crystal	symmetry	system	method	result
tetragonal LaI2	No. 139	2D slab, 3 layers	revPBE	WF 3.91 eV
rhombohedral Li2Mg4CoAu (11-20)	No. 166	9.0 Å film	DFT (PBEsol)	mean nearest-neighbour (NN) spacing 2.663 Å; separation of the film's two opposite outermost atomic planes 7.184 Å; smallest interatomic separation 2.559 Å
ZrTaC2	P4/mmm	-	optB88-vdW	atomic volume 12.1 Å^3/atom
trigonal WSiC2	No. 156	neutral W antisite on the Si site (W_Si) (site 1 of 2), 32-atom cell	vdW-DF-C09	density of states within about 0.4 eV of the Fermi energy 0.343 states/eV per atom